compound & space group & case & functional & calculated band gap [eV] \\
\hline
GaBN2 & P3m1 & +1.6% biaxial strain in the (0001) plane, other dimensions held & DFT-r2SCAN & 3.44 \\